First-principles data

A neutral As vacancy in half-Heusler TiCoAs (F-43m) (24-atom cell, from the pure elements) was studied in DFT-PBEsol, where its formation energy equals 5.7 eV.